First-principles data

We ran GGA-PBEsol on rocksalt InN and found that its near-Fermi-level density of states (DOS, window half-width ≈ 0.2 eV) is 0.024 states/eV per atom and its total energy per atom referenced to the wurtzite (B4) structure is 166.8 meV atom⁻¹.
When ZrN (P63/mmc) (-0.8% biaxial strain in the (0001) plane) is calculated with r²SCAN, the near-Fermi-level density of states (DOS, window half-width ≈ 0.2 eV) is 0.271 states/eV per atom, the E(ε) − E(0) is 3.207 meV atom⁻¹ and the mean in-plane normal stress in the tension-positive convention is -4.961 GPa.
We ran r²SCAN on Hf2ZrCAs (R3m) and found that its near-Fermi-level density of states (DOS, window half-width ≈ 0.2 eV) is 0.470 states/eV per atom.
When MoGeSi (Fdd2, No. 43) is calculated with WC, the near-Fermi-level density of states (DOS, window half-width ≈ 0.2 eV) is 0.284 states/eV per atom.
When CsCl-type TiRu is calculated with optB88-vdW, the near-Fermi-level density of states (DOS, window half-width ≈ 0.2 eV) is 0.268 states/eV per atom, the mean magnitude of the group velocity on the Fermi surface is 6.983 10⁵ m/s, the VRH shear modulus G is 106.9 GPa, the isotropic Young's modulus in the Voigt–Reuss–Hill (VRH) scheme is 276.2 GPa, the elastic constant C11 is 419.1 GPa and the elastic constant C12 is 122.3 GPa.
When a freestanding sheet of TiSSe (uniaxially strained in-plane by +2.4%, normal to a shortest lattice vector, remaining dimensions unchanged) is calculated with revPBE (remark: doubtful), the near-Fermi-level density of states (DOS, window half-width ≈ 0.2 eV) is 0.131 states/eV per atom.
We ran revPBE on NbRu (P4/mmm, No. 123) and found that its near-Fermi-level density of states (DOS, window half-width ≈ 0.2 eV) is 1.161 states/eV per atom and its mean magnitude of the group velocity on the Fermi surface is 4.659 10⁵ m/s.
When rocksalt SiC is calculated with LDA+SOC, the near-Fermi-level density of states (DOS, window half-width ≈ 0.2 eV) is 0.157 states/eV per atom and the mean magnitude of the group velocity on the Fermi surface is 5.017 10⁵ m/s.
When Ti2HfCN2 (P3m1, No. 156) is calculated with GGA-PBEsol, the near-Fermi-level density of states (DOS, window half-width ≈ 0.2 eV) is 0.351 states/eV per atom.
We ran r²SCAN+rVV10 on Mo (Im-3m) and found that its near-Fermi-level density of states (DOS, window half-width ≈ 0.2 eV) is 0.562 states/eV per atom, its mean magnitude of the group velocity on the Fermi surface is 8.337 10⁵ m/s, its VRH shear modulus G is 129.1 GPa, its isotropic Young's modulus in the Voigt–Reuss–Hill (VRH) scheme is 335.5 GPa, its elastic constant C11 is 502.2 GPa and its elastic constant C12 is 167.1 GPa. In experiments on it, the shear modulus is 117 GPa (297 K), the Young's modulus is 324 GPa (bcc, 298 K), the C11 is 465 GPa (bcc, single crystal) and the C12 is 176 GPa (single crystal, 293 K, ultrasonic).
We ran GFN1-xTB (tight binding) on 2H-NbSe2 and found that its near-Fermi-level density of states (DOS, window half-width ≈ 0.2 eV) is 1.512 states/eV per atom.
When LiAg2Ga (Fm-3m, No. 225) is calculated with GGA-PBE, the near-Fermi-level density of states (DOS, window half-width ≈ 0.2 eV) is 0.281 states/eV per atom and the mean magnitude of the group velocity on the Fermi surface is 11.79 10⁵ m/s.
We ran r²SCAN on TaMoSe2Te2 (P3m1, No. 156) ((0001) in-plane biaxial strain of +2.4%, no out-of-plane cell relaxation) and found that its near-Fermi-level density of states (DOS, window half-width ≈ 0.2 eV) is 0.484 states/eV per atom.
When PtAu (P-6m2) (-0.5% uniaxial strain along [0001]) is calculated with WC, the near-Fermi-level density of states (DOS, window half-width ≈ 0.2 eV) is 0.526 states/eV per atom and the mean magnitude of the group velocity on the Fermi surface is 7.067 10⁵ m/s.
We ran GGA-PBE on sudburyite (PdSb) (P63/mmc) (on the lattice of TiSb) and found that its near-Fermi-level density of states (DOS, window half-width ≈ 0.2 eV) is 0.474 states/eV per atom and its mean magnitude of the group velocity on the Fermi surface is 8.114 10⁵ m/s.
When CdSiAsI (P3m1, No. 156) is calculated with MS2 (remark: doubtful), the near-Fermi-level density of states (DOS, window half-width ≈ 0.2 eV) is 0.126 states/eV per atom.
We ran LDA on TiTaRuCo5 (Pmm2, No. 25) and found that its near-Fermi-level density of states (DOS, window half-width ≈ 0.2 eV) is 1.121 states/eV per atom.
When PtNi3 (Pm-3m, No. 221) (at the lattice parameters of MnNi3) is calculated with LDA, the near-Fermi-level density of states (DOS, window half-width ≈ 0.2 eV) is 1.618 states/eV per atom, the spin polarization around the Fermi energy is -41.62 % and the largest on-site spin moment is 0.468 μ_B.
We ran revPBE on RuIr (Cmmm, No. 65) and found that its near-Fermi-level density of states (DOS, window half-width ≈ 0.2 eV) is 1.478 states/eV per atom, its mean magnitude of the group velocity on the Fermi surface is 4.818 10⁵ m/s, its spin polarization around the Fermi energy is -23.75 % and its largest on-site spin moment is 0.663 μ_B.
When Ta4CN3 (R-3m, No. 166) is calculated with GGA-PBEsol, the near-Fermi-level density of states (DOS, window half-width ≈ 0.2 eV) is 0.359 states/eV per atom.
When GeSi3C3Sn (P3m1, No. 156) (uniaxial ε_[1-100] = +1%, ε⊥ = 0) is calculated with GFN1-xTB (tight binding), the near-Fermi-level density of states (DOS, window half-width ≈ 0.2 eV) is 0.087 states/eV per atom, the E(ε) − E(0) is 0.892 meV atom⁻¹ and the uniaxial stress (+ tensile, − compressive) is 2.309 GPa.
We ran GGA-PBE on Ba2Ge3 (Imm2, No. 44) and found that its near-Fermi-level density of states (DOS, window half-width ≈ 0.2 eV) is 0.645 states/eV per atom.
We ran LDA+SOC on Ca7La (P-6m2, No. 187) ((0001) in-plane biaxial strain of -3%, no out-of-plane cell relaxation) and found that its near-Fermi-level density of states (DOS, window half-width ≈ 0.2 eV) is 1.538 states/eV per atom.
We ran GGA-PBE on CaCoNiP2 (I-4m2, No. 119) (under uniaxial strain of +1.2% in the [001] direction) and found that its near-Fermi-level density of states (DOS, window half-width ≈ 0.2 eV) is 0.693 states/eV per atom, its spin polarization around the Fermi energy is -33.77 % and its largest on-site spin moment is 0.614 μ_B.
When NbWMo5 (Fmm2, No. 42) (under uniaxial strain of +0.8% in the [001] direction) is calculated with MS2, the near-Fermi-level density of states (DOS, window half-width ≈ 0.2 eV) is 0.500 states/eV per atom.
We ran LAK on body-centered cubic Nb and found that its near-Fermi-level density of states (DOS, window half-width ≈ 0.2 eV) is 1.495 states/eV per atom and its mean magnitude of the group velocity on the Fermi surface is 5.573 10⁵ m/s.
We ran SCAN on Li2RhAl (F-43m, No. 216) (under uniaxial strain of +1.2% in the [110] direction) and found that its near-Fermi-level density of states (DOS, window half-width ≈ 0.2 eV) is 0.314 states/eV per atom and its mean magnitude of the group velocity on the Fermi surface is 8.164 10⁵ m/s.
When PdAl (Pm-3m) (on the lattice of NiAl) is calculated with GGA-PBEsol, the near-Fermi-level density of states (DOS, window half-width ≈ 0.2 eV) is 0.280 states/eV per atom and the mean magnitude of the group velocity on the Fermi surface is 10.93 10⁵ m/s.
When Ga3AsSb2 (P3m1, No. 156) (under biaxial strain of +2% in the (0001) plane) is calculated with MS2, the near-Fermi-level density of states (DOS, window half-width ≈ 0.2 eV) is 0.028 states/eV per atom.
We ran WC on alpha-Fe ((111) in-plane biaxial strain of +4.5%, no out-of-plane cell relaxation) and found that its near-Fermi-level density of states (DOS, window half-width ≈ 0.2 eV) is 0.957 states/eV per atom, its mean magnitude of the group velocity on the Fermi surface is 3.907 10⁵ m/s, its spin polarization around the Fermi energy is 41.03 % and its largest on-site spin moment is 2.244 μ_B. As measured, unstrained Fe (bcc, Im-3m) has an ordered moment of 2.22 μB (for Fe, polarised neutron diffraction).
We ran GGA-PBE on W2MoC3 (P-6m2, No. 187) (under uniaxial strain of +2% in the [11-20] direction) and found that its near-Fermi-level density of states (DOS, window half-width ≈ 0.2 eV) is 0.182 states/eV per atom, its E(ε) − E(0) is 7.041 meV atom⁻¹ and its uniaxial stress (+ tensile, − compressive) is 11.13 GPa.
We ran LDA on TaNiAl2 (I4/mmm, No. 139) and found that its near-Fermi-level density of states (DOS, window half-width ≈ 0.2 eV) is 0.830 states/eV per atom and its mean magnitude of the group velocity on the Fermi surface is 2.658 10⁵ m/s.